DFT results

According to Boltzmann equation in r2SCAN, with Si's mass set to 72.6, orthorhombic Ga2SiO4F2 [Pnma, orthorhombic] (temperature: 300, mass of: Si, mass: 72.6) has a r2SCAN Boltzmann-transport lattice thermal conductivity κ_lat at room temperature, averaged over x, y and z, with the mass of one element artificially changed of 13.27 W/(m·K), a largest eigenvalue of κ_lat (r2SCAN, phonon BTE, T = 300 K, one element's mass altered) of 14.02 W/(m·K), a r2SCAN BTE phonon thermal conductivity κph in the direction of poorest heat conduction at room temperature, with one element assigned a different mass of 12.21 W/(m·K), a ratio of κph along the most conductive direction to that along the least conductive at room temperature with one element assigned a different mass (Boltzmann transport, r²SCAN meta-GGA) of 1.15, a r2SCAN BTE isotope-pure κph at room temperature, averaged over directions, with one element assigned a different mass of 13.35 W/(m·K) and an average frequency-normalised phonon broadening at room temperature from Boltzmann transport in r2SCAN with a modified mass for one element of 1.37 %.